Simulation summary

* zinc blende beryllium sulphide (F-43m), (001) plane strained biaxially by +2%: DFT-HSE06 calculated band gap 3.83 eV; vs expt.: unstrained BeS (F-43m): band gap = 5.5 eV
* H₈TiN₂F₆ (P-3m1): HSE06+D3 calculated band gap 7.19 eV
* Ru₂PtMn (Pmmm): DFT-HSE06 calculated band gap 0.00 eV
* Cs4TlBi3 (Pmm2): DFT-HSE06 calculated band gap 0.00 eV
* Li2CdSi (F-43m): DFT-HSE06 calculated band gap 0.34 eV
* Rb₂Cd₂PBi (P4mm): DFT-HSE06 calculated band gap 0.43 eV
* TlSnSbBr₆ (P312): HSE12s calculated band gap 2.72 eV
* Mn₂Rh₃Sb (P-3m1), (0001) plane strained biaxially by -1.5%: DFT-r2SCAN calculated band gap 0.00 eV
* Ba₃Ag₂Bi₄ (C2/m): HISS calculated band gap 0.00 eV
* As₄S₃Te₃ (Cm): r²SCAN+rVV10 calculated band gap 0.63 eV
* Cs₂Hg₂Te₃ (C2/m): DFT-r2SCAN calculated band gap 0.32 eV
* CaLaZn (I4mm): DFT-PBEsol calculated band gap 0.00 eV
* V₃Fe (Pm-3n), lattice parameters set to V₃Rh values: SCAN calculated band gap 0.00 eV
* CoNi5O8 (F-43m), -2% biaxial strain in the (111) plane: DFT-r2SCAN calculated band gap 0.00 eV
* Bi₃SbV₄O₁₆ (P2), (100) plane strained biaxially by +1.6%: r²SCAN+rVV10 calculated band gap 2.15 eV
* Pb₂GeCdTe₄ (Cmmm): DFT-HSE06 calculated band gap 0.00 eV
* TaWRh₄Ni₂ (Amm2): GAM calculated band gap 0.00 eV
* Tl₂MnSnTe₄ (I-42m): HSEsol calculated band gap 1.01 eV
* anti-CdCl2-type cesium monoxide (R-3m), (0001) plane strained biaxially by +3%: r²SCAN+D3(BJ) (remark: doubtful: it relaxed to a cell whose proportions differ from the given one's by over 8%) calculated band gap 1.46 eV; vs expt.: unstrained Cs2O (R-3m): band gap = 2.0 eV
* CN6O (Pnma), +2.25% biaxial strain in the (001) plane: r²SCAN0 calculated band gap 5.85 eV
* TiSSe₄O₁₂ (P-1): DFT-HSE06 calculated band gap 2.79 eV
* Sn₇C (Pm): DFT-HSE06 calculated band gap 0.00 eV
* HfO2 (Pmn21): DFT-HSE06 calculated band gap 5.48 eV; vs expt.: HfO2 (phase not stated): band gap = 5.8 eV (approximate value)
* Zr₆CN₅ (C2/m), -1% strain applied along the [010] axis: DFT-r2SCAN calculated band gap 0.00 eV